Calculated properties

Within DD-r2SCAN, the (Sn_Si–V_Si) defect complex in low quartz (SiO2) (N↑ − N↓ equivalent to 0 μB at q = 0 and 1 μB at q = -1) (remark: a lower electronic state was found; the same atoms are lower as another defect; the carrier changes its orbital on the way; one vibration describes it poorly; such barriers missed their lab check, and real ones can be far lower) is found to have a Marcus barrier height for electron trapping at the defect with charge 0 of 0.28 eV, a hole capture barrier E_b (classical, CCD, initial charge state q = -1) of 0.01 eV and a hole capture barrier from Marcus theory (initial charge state -1) of 0.01 eV.